Simulation summary

Calculations on glassy TiO2-Al2O3-HfO2 (molar ratio 43.4:20.5:36.1) with DFT (r2SCAN) (remark: a learned potential made the glass) yield a low-frequency dielectric constant of 17.1.
Calculations on glassy HfO2-ZrO2-La2O3 (molar ratio 71.4:20.5:8.1) with r²SCAN+rVV10 (remark: a learned potential made the glass) yield a material density of 8.098 g/cm3, a Young's modulus of 134 GPa, a cation coordination number (mean) of 6.47, an average nearest-neighbor bond length of 2.178 Å and an E_form of -3.74 eV per atom.
With r²SCAN+rVV10, we obtain for glassy Bi2O3-Nb2O5-GeO2-Al2O3 (molar ratio 50.4:22.1:23:4.4) (remark: a learned potential made the glass) a material density of 7.020 g/cm3, a Young's modulus of 59.2 GPa, a cation coordination number (mean) of 5.48, an average nearest-neighbor bond length of 2.159 Å and an E_form of -1.98 eV per atom.
Calculations on amorphous Bi53La38Ti9 oxide with r²SCAN with HSE06's shift (remark: a learned potential made the glass) yield a calculated Tauc gap of 3.40 eV and a refractive index at 633 nm of 2.212.
Calculations on glassy SnO2-ZnO-Ga2O3 (molar ratio 71.1:25.8:3.1) with r²SCAN with HSE06's shift (remark: a learned potential made the glass) yield a refractive index at 633 nm of 2.085.
Calculations on glassy SnO2-SiO2-MgO (molar ratio 62:22:16) with DFT (r2SCAN) (remark: a learned potential made the glass) yield a low-frequency dielectric constant of 12.9.
With r²SCAN+rVV10, we obtain for glassy HfO2-Al2O3-ZrO2 (molar ratio 67.8:17:15.2) (remark: a learned potential made the glass) a material density of 7.500 g/cm3, a Young's modulus of 141 GPa, a cation coordination number (mean) of 5.94, an average nearest-neighbor bond length of 2.049 Å and an E_form of -3.58 eV per atom.
With r²SCAN with HSE06's shift, we obtain for glassy Al0.89Ba0.11O0.68N0.51 (remark: a learned potential made the glass) a calculated Tauc gap of 4.31 eV and a refractive index at 633 nm of 1.889.
Calculations on glassy ZrO2-Al2O3-Sc2O3 (molar ratio 68.4:24.3:7.2) with r²SCAN+rVV10 (remark: a learned potential made the glass) yield a material density of 4.580 g/cm3, a Young's modulus of 142 GPa, a cation coordination number (mean) of 5.77, an average nearest-neighbor bond length of 2.034 Å and an E_form of -3.51 eV per atom.
Calculations on glassy S82Ge18 with a learned potential yield a mass density ρm of 2.266 g/cm3, an atomic density of 34.67 atoms/nm³ and a ⟨CN⟩ of 2.366.
With r²SCAN+rVV10, we obtain for glassy Zr0.87Sc0.13O0.79N0.76 (remark: a learned potential made the glass) a material density of 5.293 g/cm3, a Young's modulus of 137 GPa, a cation coordination number (mean) of 5.67, an average nearest-neighbor bond length of 2.151 Å and an E_form of -2.64 eV per atom.
Calculations on glassy SnO2-Al2O3-WO3 (molar ratio 66.3:12.4:21.3) with r²SCAN with HSE06's shift (remark: a learned potential made the glass) yield a calculated Tauc gap of 3.60 eV and a refractive index at 633 nm of 1.977.
Calculations on glassy Na2O-doped SiO2 (8.1 mol% Na2O) with r²SCAN+rVV10 (remark: a learned potential made the glass) yield a material density of 2.250 g/cm3, a Young's modulus of 61.4 GPa, a cation coordination number (mean) of 4.12, an average nearest-neighbor bond length of 1.758 Å and an E_form of -2.91 eV per atom.
With r²SCAN with HSE06's shift, we obtain for glassy Si0.38Ca0.35B0.27O1.12N0.26 (remark: a learned potential made the glass) a calculated Tauc gap of 5.66 eV and a refractive index at 633 nm of 1.687.
Calculations on amorphous In65Si30Zn5 oxide with r²SCAN+rVV10 (remark: a learned potential made the glass) yield a material density of 5.546 g/cm3, a Young's modulus of 97.2 GPa, a cation coordination number (mean) of 5.05, an average nearest-neighbor bond length of 2.023 Å and an E_form of -2.18 eV per atom.
Calculations on amorphous Si56Ca32Ba12 oxynitride with 46% N with r²SCAN with HSE06's shift (remark: a learned potential made the glass) yield a calculated Tauc gap of 4.42 eV and a refractive index at 633 nm of 1.847.
Calculations on amorphous As50Ge16Se34 with r²SCAN+rVV10 (remark: a learned potential made the glass) yield a material density of 4.538 g/cm3, a Young's modulus of 23.3 GPa, a CN_avg of 2.82, an average nearest-neighbor bond length of 2.447 Å and an E_form of -0.0181 eV per atom.
Calculations on glassy Si0.65Ba0.3B0.05O0.49N0.79 with r²SCAN+rVV10 (remark: a learned potential made the glass) yield an average nearest-neighbor bond length of 2.230 Å and an E_form of -1.88 eV per atom.
Calculations on amorphous Ta81Hf19 oxide with DFT (r2SCAN) (remark: a learned potential made the glass) yield a low-frequency dielectric constant of 18.1.
Calculations on glassy HfO2-Sc2O3-Ta2O5 (molar ratio 75.8:17.4:6.8) with r²SCAN with HSE06's shift (remark: a learned potential made the glass) yield a calculated Tauc gap of 5.14 eV and a refractive index at 633 nm of 2.102.
With r²SCAN+rVV10, we obtain for glassy In0.81Ga0.19O1.5 (remark: a learned potential made the glass) a material density of 6.665 g/cm3, a Young's modulus of 109 GPa, a cation coordination number (mean) of 5.47, an average nearest-neighbor bond length of 2.121 Å and an E_form of -1.83 eV per atom.
Calculations on glassy Bi2O3-ZrO2 (molar ratio 33.3:66.7) with r²SCAN with HSE06's shift (remark: a learned potential made the glass) yield a calculated Tauc gap of 3.65 eV and a refractive index at 633 nm of 2.275.
With r²SCAN with HSE06's shift, we obtain for glassy Ge37Te35As15Sb13 (remark: a learned potential made the glass) a refractive index at 1550 nm of 4.818.
Calculations on glassy In0.57Zn0.28Sn0.15O1.435 with DFT (r2SCAN) (remark: a learned potential made the glass) yield a low-frequency dielectric constant of 15.5.